Ag in place of one Ru atom 0.8 Å below the stepped Ru(10-15) surface
functional: r2SCAN+rVV10 on rescaled rev-vdW-DF2 geometries
remark: the same calculation in rev-vdW-DF2 missed its lab check on pure metals
substitution energy of Ag for Ru relative to bulk Ag and bulk Ru: 0.47 eV
solute segregation energy (zero at the corresponding site 3.9 Å deep, negative where this site is more stable): -1.28 eV

As in place of one N atom in the top plane of the N-terminated ε-TaN(10-11) surface, As relaxes off the site
functional: BEEF-vdW on rescaled rev-vdW-DF2 geometries
remark: the same calculation in rev-vdW-DF2 missed its lab check on pure metals; metastable, as the impurity lies lower away from the site
substitution energy (As taken from gaseous AsH3 minus 3/2 H2, N returned to gaseous NH3 minus 3/2 H2): -0.50 eV
solute segregation energy (zero at the corresponding site 4.8 Å deep, negative where this site is more stable): -4.97 eV

substitutional Zn at the Mo site 1.1 Å below the Si-terminated (112) surface of tetragonal MoSi2, off-site relaxation of Zn
functional: rev-vdW-DF2
remark: this method missed its lab check on pure metals; metastable, as a structure with a displaced host atom lies lower
substitution energy of Zn for Mo relative to bulk Zn and bulk Mo: 2.66 eV
solute segregation energy (zero at the corresponding site 5.0 Å deep, negative where this site is more stable): -0.66 eV

Si-terminated NbSi2(10-12) with one Nb atom 3.3 Å below the surface replaced by Cl, off-site relaxation of Cl
functional: BEEF-vdW on rescaled rev-vdW-DF2 geometries
remark: the same calculation in rev-vdW-DF2 missed its lab check on pure metals; a host atom moved far off its site; metastable, as a structure with a displaced host atom lies lower
formation energy of substitutional Cl on the Nb site relative to HCl(g) − 1/2 H2(g) and Nb(s): 5.52 eV
solute segregation energy (zero at the corresponding site 4.1 Å deep, negative where this site is more stable): -0.45 eV

Al/Ni-terminated NiAl(110) with one Al atom 2.1 Å below the surface replaced by Br
functional: rev-vdW-DF2
remark: this method missed its lab check on pure metals
formation energy of substitutional Br on the Al site relative to HBr(g) − 1/2 H2(g) and Al(s): 4.05 eV
solute segregation energy (zero at the corresponding site 4.2 Å deep, negative where this site is more stable): -0.11 eV

Cl in place of one Ta atom 4.2 Å below the Si-terminated TaSi2(10-12) surface, Cl relaxes off the site
functional: rev-vdW-DF2
remark: this method missed its lab check on pure metals
formation energy of substitutional Cl on the Ta site relative to HCl(g) − 1/2 H2(g) and Ta(s): 5.30 eV

Ni/Si-terminated NiSi(111) with one Ni atom 4.0 Å below the surface replaced by Ga, indices refer to a cell with b < a < c
functional: RPBE on rescaled rev-vdW-DF2 geometries
remark: the same calculation in rev-vdW-DF2 missed its lab check on pure metals
formation energy of substitutional Ga on the Ni site relative to GaH3(g) − 3/2 H2(g) and ferromagnetic Ni(s): 1.11 eV

Ge_Ti defect 4.7 Å beneath the Si-terminated (111) surface of C54-TiSi2, lattice parameters a < b < c
functional: r2SCAN+rVV10 on rescaled rev-vdW-DF2 geometries
remark: the same calculation in rev-vdW-DF2 missed its lab check on pure metals; the clean surface is partly reconstructed
substitution energy of Ge for Ti relative to bulk Ge and bulk Ti: 4.73 eV

Co/Si-terminated CoSi(100) with one Co atom 3.0 Å below the surface replaced by O, off-site relaxation of O
functional: BEEF-vdW on rescaled rev-vdW-DF2 geometries
remark: the same calculation in rev-vdW-DF2 missed its lab check on pure metals; the clean slab may be magnetic; run without spin, though it may be magnetic
substitutional formation energy (O from H2O(g) − H2(g), Co to ferromagnetic solid Co): 2.87 eV

Mo in place of one Si atom 3.1 Å below the Si-terminated PtSi(011) surface, axes b < a < c, Mo relaxes off the site
functional: BEEF-vdW on rescaled rev-vdW-DF2 geometries
remark: the same calculation in rev-vdW-DF2 missed its lab check on pure metals; a host atom moved far off its site
substitution energy of Mo for Si relative to bulk Mo and bulk Si: 2.15 eV
solute segregation energy (zero at the corresponding site 5.1 Å deep, negative where this site is more stable): -0.91 eV

Si-terminated IrSi(011) with one Ir atom 3.5 Å below the surface replaced by Ta, indices refer to a cell with b < a < c
functional: rev-vdW-DF2
remark: this method missed its lab check on pure metals
substitution energy of Ta for Ir relative to bulk Ta and bulk Ir: 0.70 eV

Al/Ir-terminated IrAl(110) with one Al atom 2.2 Å below the surface replaced by H, H sits at the side of the vacancy, whose formation is included
functional: r2SCAN+rVV10 on rescaled rev-vdW-DF2 geometries
remark: the same calculation in rev-vdW-DF2 missed its lab check on pure metals
substitution energy (H taken from gaseous ½ H2, Al returned to solid Al): 2.98 eV
solute segregation energy (zero at the corresponding site 4.4 Å deep, negative where this site is more stable): 0.05 eV

one iodine atom incorporated on the silicon sublattice in the outermost plane of the silicon-terminated (111) face of CoSi2, off-site relaxation of I
functional: BEEF-vdW on rescaled rev-vdW-DF2 geometries
remark: the same calculation in rev-vdW-DF2 missed its lab check on pure metals; the thin clean slab is slightly more stable with its upper planes slid
formation energy of substitutional I on the Si site relative to HI(g) − 1/2 H2(g) and Si(s): -0.66 eV
solute segregation energy (zero at the corresponding site 6.1 Å deep, negative where this site is more stable): -4.29 eV

Ir(100) slab with a single Pt-for-Ir substitution at 3.8 Å depth
functional: r2SCAN+rVV10 on rescaled rev-vdW-DF2 geometries
remark: the same calculation in rev-vdW-DF2 missed its lab check on pure metals; the real surface reconstructs, unlike this one
substitution energy of Pt for Ir relative to bulk Pt and bulk Ir: 0.18 eV

Mo in place of one Ti atom 0.2 Å below the TiN(100) surface
functional: rev-vdW-DF2
remark: this method missed its lab check on pure metals; run without spin, though it may be magnetic
substitution energy of Mo for Ti relative to bulk Mo and bulk Ti: 2.96 eV
solute segregation energy (zero at the corresponding site 4.2 Å deep, negative where this site is more stable): -0.19 eV

magnesium substituting for a single silicon atom 3.1 Å beneath the nickel-terminated (100) surface of delta-Ni2Si, indices refer to a cell with b < a < c
functional: r2SCAN+rVV10 on rescaled rev-vdW-DF2 geometries
remark: the same calculation in rev-vdW-DF2 missed its lab check on pure metals; the clean slab may be magnetic
substitution energy of Mg for Si relative to bulk Mg and bulk Si: 1.76 eV